Compound; System; Method; Remark; Result
a-InGaZnO4 obtained at a quenching rate of 270 K ps⁻¹; "H atom (neighbours Zn at 1.70 Å (which has 4 O); nearest O at 2.33 and 2.37 Å) with the most spin in its sphere at interstitial H (charge 0; as H on metal; nearest metals Zn at 1.7 Å, Ga at 2.4 Å, Zn at 2.5 Å, Ga at 2.8 Å and In at 3.0 Å)"; HSE06 on r2SCAN geometries; "a learned potential made the glass; the structure isn't a minimum in HSE06; this form is never the stable one in HSE06"; s-like net spin within the atom's PAW radius 0.258 electrons
non-crystalline In–Ga–Zn oxide with [In]:[Ga]:[Zn] = 1:3:2; "Ga atom (bonded to 4 O; 3.97 Å from the defect) at an O vacancy holding one H (charge +1; as H on metal; the missing O was bonded to 2 Ga and 1 Zn; nearest metals Ga at 1.7 Å, Zn at 1.9 Å, Ga at 2.1 Å, Ga at 2.9 Å and In at 3.5 Å)"; HSE06 on r2SCAN geometries; "such values missed their lab check; a learned potential made the glass; the sign means little, as η is near 1"; ⁷¹Ga quadrupolar coupling constant C_Q -15.4 MHz
H-terminated Si0.5Ge0.5(100)-(2×1) (one H per dimer atom); reaction PH3 → PH2* + H* (opening one of the surface's Si-Ge bonds), 1.22 nm² cell, gas at 10 Pa; transition-state theory on optB88-vdW//r2SCAN+rVV10; "r2SCAN+rVV10 missed its lab check on sticking probabilities; one random arrangement of the alloy; the product can fall back, so it assumes a further step that takes 1 s"; "log10 of the net rate per site in s⁻¹ at 150 °C, ignoring competing reactions -14.3; log10 of the net rate per site in s⁻¹ at 250 °C, ignoring competing reactions -11.3; log10 of the net rate per site in s⁻¹ at 350 °C, ignoring competing reactions -9.5; log10 of the net rate per site in s⁻¹ at 450 °C, ignoring competing reactions -9.2"
amorphous In-Zn oxide (In:Zn = 1:1); "O atom (bonded to 4 In; 3.50 Å from the defect) at an O vacancy (charge +2; the missing O was bonded to 4 In; nearest metals In at 1.8 Å, In at 2.3 Å, In at 2.7 Å, In at 2.7 Å and In at 3.4 Å)"; r²SCAN; "such values missed their lab check; a learned potential made the glass; the structure isn't a minimum in HSE06; includes a lasting rearrangement of the glass"; "NQCC C_Q for ¹⁷O -2.36 MHz; quadrupolar asymmetry parameter ηQ 0.42"